r²SCAN predicts that a neutral Ir vacancy in TiIrCoAl in P4mm (32-atom cell) (remark: doubtful: the result may have an error that comes from the set-up or the analysis) has a mean outward NN displacement Δr around the defect of -0.058 Å.

r²SCAN gives a neutral germanium vacancy (site 2 of 5) in Sn3Si3CGe5 in Cm (supercell size: 36 atoms) a mean outward NN displacement Δr around the defect of -0.066 Å and a largest displacement magnitude among host-lattice atoms of 0.451 Å.

r²SCAN predicts that a neutral silicon vacancy (site 1 of 2) in Ge3Si2 in I-4m2 (supercell size: 30 atoms) has a mean outward NN displacement Δr around the defect of -0.150 Å and a largest displacement magnitude among host-lattice atoms of 0.194 Å.

r²SCAN predicts that a neutral Al-on-Ti antisite in Ti3Ir2NiAl3 in P-62m (27-atom cell) has a mean outward NN displacement Δr around the defect of -0.009 Å and a largest displacement magnitude among host-lattice atoms of 0.048 Å.

r²SCAN predicts that a neutral Nb vacancy in NbMo7 in R-3m (32-atom cell) has a mean outward NN displacement Δr around the defect of -0.040 Å and a largest displacement magnitude among host-lattice atoms of 0.090 Å.

r²SCAN predicts that a neutral titanium antisite on the palladium site (next to 8 Pd and 4 Ti) in Ti-Pd-In compound TiPd6In in P4/mmm (supercell size: 32 atoms) has a mean outward NN displacement Δr around the defect of 0.001 Å and a largest displacement magnitude among host-lattice atoms of 0.144 Å.

r²SCAN gives a neutral tantalum vacancy (site 2 of 2) in Ta3PbS6 (tantalum lead sulfide) in P6_3/mcm (supercell size: 40 atoms) a mean outward NN displacement Δr around the defect of 0.059 Å and a largest displacement magnitude among host-lattice atoms of 0.093 Å.

r²SCAN predicts that a neutral oxygen vacancy (site 2 of 2) in SrCaTi2O6 (strontium calcium titanium oxide) in I-42m (supercell size: 40 atoms) has a mean outward NN displacement Δr around the defect of 0.084 Å and a largest displacement magnitude among host-lattice atoms of 0.104 Å.

GGA-PBEsol gives a neutral iridium vacancy (next to 3 Fe, 3 Ir and 6 Rh) in Fe-Ir-Rh compound Fe2Ir5Rh5 in P-1 (supercell size: 36 atoms) (remark: not the ground state) a mean outward NN displacement Δr around the defect of -0.019 Å and a largest displacement magnitude among host-lattice atoms of 0.080 Å.

r²SCAN gives a neutral Ti-on-Si antisite in Ti3SiO8 in P2/m (48-atom cell) a mean outward NN displacement Δr around the defect of 0.133 Å and a largest displacement magnitude among host-lattice atoms of 0.149 Å.

r²SCAN gives a neutral bismuth vacancy in Zr-Ga-Bi compound Zr6GaBi2 in P-62m (supercell size: 27 atoms) a mean outward NN displacement Δr around the defect of -0.038 Å and a largest displacement magnitude among host-lattice atoms of 0.168 Å.

r²SCAN predicts that a neutral nitrogen vacancy (next to 1 P) in Ni2La3N3P2 in I4/mmm (supercell size: 50 atoms) has a mean outward NN displacement Δr around the defect of -0.152 Å and a largest displacement magnitude among host-lattice atoms of 0.152 Å.

r²SCAN predicts that a neutral Al-on-Nb antisite (site 2 of 2) in Ti3Nb2Ru6Al in Pmm2 (24-atom cell) has a mean outward NN displacement Δr around the defect of -0.002 Å and a largest displacement magnitude among host-lattice atoms of 0.087 Å.

r²SCAN predicts that a neutral Sr vacancy in Sr2Rh3Pt in R-3m (24-atom cell) has a mean outward NN displacement Δr around the defect of -0.041 Å and a largest displacement magnitude among host-lattice atoms of 0.406 Å.

r²SCAN gives a neutral scandium vacancy (8-fold site) in Sc-Hf-Cu compound Sc3HfCu2 in P4/mmm (supercell size: 24 atoms) a mean outward NN displacement Δr around the defect of -0.013 Å and a largest displacement magnitude among host-lattice atoms of 0.072 Å.

r²SCAN gives a neutral platinum antisite on the silicon site (4-fold site) in Sr2Pt4Si3 (strontium platinum silicide) in C2 (supercell size: 36 atoms) a mean outward NN displacement Δr around the defect of 0.175 Å.

r²SCAN predicts that a neutral gold antisite on the zirconium site in Zr-Rh-Au-Al compound Zr3Rh2AuAl3 in P-62m (supercell size: 27 atoms) has a mean outward NN displacement Δr around the defect of -0.063 Å and a largest displacement magnitude among host-lattice atoms of 0.463 Å.

r²SCAN gives a neutral yttrium vacancy in Y-Pt-Ga compound YPt3Ga4 in P4/mmm (supercell size: 32 atoms) a mean outward NN displacement Δr around the defect of -0.004 Å and a largest displacement magnitude among host-lattice atoms of 0.074 Å.

r²SCAN+D3(BJ) gives a neutral sulfur vacancy (next to 3 Ti) in HfTiS4 (hafnium titanium sulfide) in P2_1/m (supercell size: 36 atoms) a mean outward NN displacement Δr around the defect of 0.360 Å and a largest displacement magnitude among host-lattice atoms of 0.368 Å.

r²SCAN+D3(BJ) predicts that a neutral fluorine vacancy (site 3 of 6) in AuSb2F12 in P-1 (supercell size: 30 atoms) has a mean outward NN displacement Δr around the defect of 0.049 Å and a largest displacement magnitude among host-lattice atoms of 0.277 Å.

r²SCAN gives a neutral sulfur antisite on the arsenic site (site 1 of 2) in Sc6As3PS2 in C2/m (supercell size: 36 atoms) a mean outward NN displacement Δr around the defect of 0.001 Å and a largest displacement magnitude among host-lattice atoms of 0.016 Å.

r²SCAN gives a neutral As vacancy (site 3 of 3) in InAl4P2As3 in Cm (30-atom cell) a mean outward NN displacement Δr around the defect of -0.158 Å and a largest displacement magnitude among host-lattice atoms of 0.627 Å.

r²SCAN gives a neutral Mg vacancy (next to 2 Bi, 4 Mg and 6 Sn) in Mg6Sn5Bi in C2/m (24-atom cell) a mean outward NN displacement Δr around the defect of -0.040 Å and a largest displacement magnitude among host-lattice atoms of 0.103 Å.

HSE06 predicts that a neutral O vacancy (4-fold site) in Hf3ZrO8 in P-42m (24-atom cell) (remark: doubtful: the result may have an error that comes from the set-up or the analysis) has a mean outward NN displacement Δr around the defect of -0.066 Å.